First-principles data

[r2SCAN on r2SCAN+rVV10 geometries] Ru(0001) with 1 ML of H in fcc sites, surface Ru atom (bonded to 4 H and 9 Ru; 0.1 Å above the adsorbate-free surface's top heavy atom) beside intact adsorbed NH2, coverage 0.99 per nm² (remark: at best metastable, as a reacted form is lower; a bond of the surface opens): Bader charge of Ru (ground state) = 0.18 e, Bader charge of Ru (with the core hole, counting its charge) = -0.17 e